Task: estimate the r2SCAN+rVV10 result for the reaction MoOF3* + H2 → MoHOF2* + HF on amorphous HfO2 with 6.7 OH per nm², carrying the product of O-H* + MoOF4 → O-MoOF3* + HF (1.19 nm² cell) (remark: not checked against measurements; an unconfirmed saddle; one patch of a glass that a learned potential made; the precursor's own reaction is doubtful).
Answer: activation barrier (from the adsorbed state) 1.06 eV and transition-state energy (relative to the separated reactants) 0.97 eV